Calculated properties

Compound & Space group & Case & Method & Result \\
\hline
Hf2GaN & R3m & - & MACE-MPA-0 (machine-learned potential) & bulk modulus 141 GPa \\
Hf$_{2}$ZrTa$_{3}$Ti$_{6}$ & Cmmm & - & r2SCAN+rVV10 & volume 18.6 Å³ per atom \\
CsLiCu2Br4 & I222 & +0.5% uniaxial strain along [100] & vdW-DF3-opt1 & energy relative to the unstrained cell 0.014 meV/atom; uniaxial stress, positive in tension 0.076 GPa \\
HfZrAuAg & P4mm & - & r²SCAN & resistivity from phonons at 300 K (in the basal plane) 16.42 μΩ cm; resistivity from phonons at 300 K (along c) 21.17 μΩ cm; electron-phonon coupling constant λ 0.263; electrons' mean free path at 300 K 8.421 nm \\
Cd$_{2}$HfSnO$_{6}$ & R3 & -1.5% (0001) biaxial strain & r²SCAN & static dielectric constant 17.6 \\
SrMgZnGa$_{2}$ & I$\bar{4}$m2 & +0.75% (110) biaxial strain & HISS & theoretical band gap 0.00 eV \\
ordered GaP$_{0.8}$Sb$_{0.2}$ & Imm2 & - & HSE06 & lattice constant a 3.954 Å; lattice constant b 19.80 Å; lattice constant c 5.591 Å; density 4.510 g/cm³; mean distance to the nearest neighbour 2.391 Å; shortest distance from Sb to its first shell of neighbours 2.566 Å \\
Ti$_{6}$SeO$_{5}$ & P$\bar{6}$2m & - & MACE-MPA-0 (machine-learned potential) & shear modulus (Hill average) 45.62 GPa; Young's modulus (Hill average) 126.6 GPa; highest zone-centre vibration of the computed cell 375.9 cm⁻¹; energy of mixing from TiO and TiSe in the P-6m2 structure 166.8 meV/atom; Poisson's ratio (Hill average) 0.388; longitudinal speed of sound in a polycrystal 6.607 km/s \\
Ag2Ga2SSe3 & C2 & - & optPBE-vdW & formation energy -0.48 eV per atom \\
HgAlInSe$_{4}$ & I$\bar{4}$ & - & PET-OMAD-S (machine-learned potential) & formation energy -0.55 eV per atom \\
SrMgAgSn$_{2}$ & I$\bar{4}$m2 & - & PET-OMat-S (machine-learned potential) & shear modulus (Hill average) 20.75 GPa; Young's modulus (Hill average) 53.41 GPa; elastic constant C11 64.51 GPa; elastic constant C12 24.49 GPa; elastic constant C13 29.05 GPa; elastic constant C33 86.03 GPa \\
Cu$_{2}$OSe & I$\bar{4}$2d & - & PET-OMat-S (machine-learned potential) & elastic constant C11 92.02 GPa; elastic constant C12 91.95 GPa; elastic constant C13 97.15 GPa; elastic constant C33 118.1 GPa; elastic constant C44 -23.24 GPa \\
Ti$_{3}$NbC$_{2}$N$_{2}$ & P4mm & - & GGA-PBEsol & lowest optical phonon at the zone centre (negative if imaginary) 171.7 cm⁻¹; electrons' mean free path at 300 K 3.892 nm \\
γ-InSe & R3m & -1.6% uniaxial strain along [11-20] & LDA & volume 28.0 Å³ per atom \\
ordered In$_{0.8}$Al$_{0.2}$As$_{0.2}$P$_{0.8}$ & R3m & - & r²SCAN & volume 25.2 Å³ per atom \\
Ag$_{7}$In & Fm$\bar{3}$m & - & LDA & formation energy -0.04 eV per atom \\